First-principles data

crystal  symmetry  system  method  result  experimental value
ordered ZnS0.625Se0.375  P3m1  -  r²SCAN  lowest optical phonon at the zone centre (negative if imaginary) 29.23 cm⁻¹; mean electronic relative permittivity 5.780; long-wavelength refractive index (mean over directions) 2.404  -
titanium nitride fluoride  F-43m  -  GGA-PBEsol  lowest optical phonon at the zone centre (negative if imaginary) 174.0 cm⁻¹; mean electronic relative permittivity 10.75; long-wavelength refractive index (mean over directions) 3.278; birefringence (extraordinary less ordinary index) 0.000  -
Y2GaN3  P3m1  -  PET-OMAD-S (machine-learned potential)  lowest optical phonon at the zone centre (negative if imaginary) 59.38 cm⁻¹  -
Nb3HfO8  P-42m  -  SevenNet-l3i5 (machine-learned potential)  lowest optical phonon at the zone centre (negative if imaginary) 56.41 cm⁻¹  -
wurtzite indium antimonide  P63mc  +3% biaxial strain in the (11-20) plane, other dimensions held  PET-OMat-S (machine-learned potential)  lowest optical phonon at the zone centre (negative if imaginary) 33.42 cm⁻¹  -
Ti2LaCsS6  P-6m2  -  SevenNet-l3i5 (machine-learned potential)  lowest optical phonon at the zone centre (negative if imaginary) -130.9 cm⁻¹  -
Sc2PBr  P4/mmm  at 8 GPa  GGA-PBE  lowest optical phonon at the zone centre (negative if imaginary) 92.92 cm⁻¹  -
Hf3ZrC4  P4/mmm  -  PET-MAD-S 1.6 (machine-learned potential)  lowest optical phonon at the zone centre (negative if imaginary) 101.4 cm⁻¹  -
SnIn2Cd3O8  Cm  -  SevenNet-l3i5+D3(BJ) (machine-learned potential)  lowest optical phonon at the zone centre (negative if imaginary) 46.46 cm⁻¹  -
Sn2ZrHfSe8  -  atomically thin sheet, +1.2% uniaxial strain in its plane, at right angles to a shortest lattice vector  GGA-PBEsol  lowest optical phonon at the zone centre (negative if imaginary) 20.91 cm⁻¹  -
TiSiC2  P3m1  -  PET-OMat-S (machine-learned potential)  lowest optical phonon at the zone centre (negative if imaginary) 103.4 cm⁻¹  -
zirconium disulfide  -  atomically thin sheet  LAK  lowest optical phonon at the zone centre (negative if imaginary) 152.0 cm⁻¹  -
CuYOS  P-6m2  -  SevenNet-l3i5 (machine-learned potential)  lowest optical phonon at the zone centre (negative if imaginary) -170.8 cm⁻¹  -
zirconium germanate  I-4m2  +4.5% biaxial strain in the (110) plane, other dimensions held  DFT-LDA  lowest optical phonon at the zone centre (negative if imaginary) 131.1 cm⁻¹; mean electronic relative permittivity 4.619; long-wavelength refractive index (mean over directions) 2.149  -
rock-salt strontium telluride  Fm-3m  +1.6% biaxial strain in the (001) plane, other dimensions held  r²SCAN  lowest optical phonon at the zone centre (negative if imaginary) 104.0 cm⁻¹  -
TaWReP3  Cm  -  PET-OMAD-S (machine-learned potential)  lowest optical phonon at the zone centre (negative if imaginary) 105.5 cm⁻¹  -
Ga2PAs  P3m1  at 4.5 GPa  PBE+D3(BJ)  lowest optical phonon at the zone centre (negative if imaginary) 59.47 cm⁻¹  -
SnCu6Sb  Pmm2  -  PET-OMAD-S (machine-learned potential)  lowest optical phonon at the zone centre (negative if imaginary) 80.15 cm⁻¹  -
4H-silicon carbide  P63mc  +2.4% biaxial strain in the (0001) plane  GGA-PBE  lowest optical phonon at the zone centre (negative if imaginary) 190.4 cm⁻¹; mean electronic relative permittivity 7.229  unstrained SiC (4H, P63mc): electronic permittivity = 6.78 (along c)
In2Ti4CN  P-3m1  -  MACE-MPA-0 (machine-learned potential)  lowest optical phonon at the zone centre (negative if imaginary) 62.81 cm⁻¹  -
Ni5CuBi2  Amm2  -  MACE-MPA-0 (machine-learned potential)  lowest optical phonon at the zone centre (negative if imaginary) 69.57 cm⁻¹  -
Al2Ga3P2Sb3  Imm2  -  PET-MAD-S 1.6 (machine-learned potential)  lowest optical phonon at the zone centre (negative if imaginary) 57.46 cm⁻¹  -
Zr5HfN6  C2/m  -  MACE-MPA-0 (machine-learned potential)  lowest optical phonon at the zone centre (negative if imaginary) 94.76 cm⁻¹  -
Al3Cu3Ni2  P-6m2  -  MACE-MPA-0 (machine-learned potential)  lowest optical phonon at the zone centre (negative if imaginary) 29.79 cm⁻¹  -
HfGeSi2O8  Pmmm  -  PET-OMat-S (machine-learned potential)  lowest optical phonon at the zone centre (negative if imaginary) -106.2 cm⁻¹  -
SrPbGe2O6  P4/mmm  -  GGA-PBE  lowest optical phonon at the zone centre (negative if imaginary) 47.46 cm⁻¹  -
cubic cesium hexafluoroaluminate  Fm-3m  -  r²SCAN  lowest optical phonon at the zone centre (negative if imaginary) -31.82 cm⁻¹; mean electronic relative permittivity 2.209; long-wavelength refractive index (mean over directions) 1.486; birefringence (extraordinary less ordinary index) 0.000  -
ordered AlP0.5Sb0.5  R3m  at 4 GPa  PET-OMat-S (machine-learned potential)  lowest optical phonon at the zone centre (negative if imaginary) 58.85 cm⁻¹  -
hcp nickel  -  -1.5% biaxial strain in the (0001) plane  PET-OMat-S (machine-learned potential)  lowest optical phonon at the zone centre (negative if imaginary) 123.6 cm⁻¹  -
CdZnSe2  P3m1  -  BLYP  lowest optical phonon at the zone centre (negative if imaginary) 44.47 cm⁻¹  -
Sr2ZrVS6  P-3m1  -  SevenNet-0 (machine-learned potential)  lowest optical phonon at the zone centre (negative if imaginary) -89.96 cm⁻¹  -
B2 AuZn  Pm-3m  -1.2% biaxial strain in the (001) plane  GGA-PBEsol  lowest optical phonon at the zone centre (negative if imaginary) 142.4 cm⁻¹  -